Calculated properties

According to DFT (r2SCAN), the (101) surface of HoAu in Cmcm has a WF of 3.4 eV. According to hybrid DFT (HSE06), LaSm(BO3)2 in R-3 has an average volume per atom of 13 A^3/atom. According to DFT-PBEsol, Sc7Si12 in P6/m has a formation energy of -0.6 eV/atom. At the hybrid DFT (HSE06) level, Sr3Nb3Mo4S14F3 in P-6 shows a calculated direct band gap of 1.73 eV. At the hybrid DFT (HSE06) level, MnSi3P5 in P1 shows a calculated band gap Eg of 1.6 eV. At the Meep, on r2SCAN+U with the gap of HSE06 level, tetragonal zircon BiVO4 in I4_1/amd shows an ER of the wire-grid polarizer (WGP) at 193 nm of 39.5 dB and a wire-grid polarizer transmittance at 193 nm of 18 %. According to r2SCAN+rVV10, ZnGa2GeN4 in I-42m has an average volume per atom of 11 A^3/atom. According to r2SCAN+rVV10, orthorhombic AgAlO2 has a bulk modulus B of 125 GPa. At the PBEsol, with independent particles level, PtGeTe in Pca2_1 (gap: HSE06, wavelength: 365, period: 100, width: 30, height: 150) shows a refractive index n of the film at 365 nm of 2.77 and a film k at 365 nm of 3.66. According to r2SCAN+U with the gap of HSE06, with independent particles, Cu3Co2AlO6 in P63/mcm has a film k at 248 nm of 1.75 and a refractive index n of the film at 248 nm of 2.71. According to DFT (r2SCAN), Zr3Mo3SiC5 in R3m has a D_calc of 7.30 g cm⁻³, an E_hull (compound itself excluded from the hull) of 54 meV per atom, an E_coh of 6.96 eV/atom and a total density of states (TDOS) at EF of 0.23 per eV per atom. At the r2SCAN+rVV10 level, InGaS2 in Pnma shows an average volume per atom of 24 A^3/atom. According to hybrid DFT (HSE06), LaSc2IrTe6 in Cmc2_1 has a calculated band gap Eg of 1.5 eV. According to HSEsol, Mg2ZnN2 in I4/mmm has an average volume per atom of 16 A^3/atom. At the DFT (r2SCAN) level, MgCoGa2 in I4/mmm shows a magnetic moment per atom of 0.0 μB/atom. According to DFT-PBEsol, YO in Fm-3m has an average volume per atom of 13 A^3/atom. At the DFT (r2SCAN) level, BaSrBiInO6 in P2_1 shows a D_calc of 7.27 g cm⁻³, an E_hull (compound itself excluded from the hull) of 9 meV per atom and an E_coh of 4.69 eV/atom. According to DFT (r2SCAN), a ZnHf2Zr3Ta2O16(010) slab in P1 has a specific surface energy of 1.4 J/m². According to DFT (r2SCAN), the (021) surface of LiMnIr6 in Pmmm has a specific surface energy of 2.1 J/m². According to DFT (r2SCAN), La3Ge4Si2N11 in P4bm has an average volume per atom of 14 A^3/atom. According to r2SCAN+rVV10, Li3Se4 in P1 has a D_calc of 3.70 g cm⁻³, an E_hull (compound itself excluded from the hull) of 82 meV per atom and an E_coh of 3.07 eV/atom. According to r2SCAN+rVV10, SbS2 in P2_1/c has a formation energy of -0.2 eV/atom. At the r2SCAN+rVV10 level, PtTe3 in Ia-3d shows a D_calc of 9.35 g cm⁻³, an E_hull (compound itself excluded from the hull) of 60 meV per atom, an E_coh of 3.67 eV/atom and a total density of states (TDOS) at EF of 0.54 per eV per atom. According to r2SCAN+rVV10, SnCl3 in R-3c has a formation energy of -1.1 eV/atom.